First-principles data

Substitutional Mg on the Sc site (MgSc) (4-fold site) in ordered ScGa0.5Al0.5O3 (space group Cm) (25% Mg) was studied in DFT (PBE), where its total magnetic moment per cell equals 1 Bohr magnetons and its largest atomic spin magnetic moment equals 0.591 Bohr magnetons.